Calculated properties

When a two-dimensional structure of BiSb<sub>3</sub>Se<sub>3</sub>STe<sub>2</sub> is calculated with GGA-PBE (remark: doubtful), the IP is 5.7 eV.
When the (100) surface plane of Mg<sub>2</sub>SnO<sub>4</sub> (Pbam, no. 55) (13.0 Å thick film) is calculated with GGA-PBE, the IP is 6.5 eV.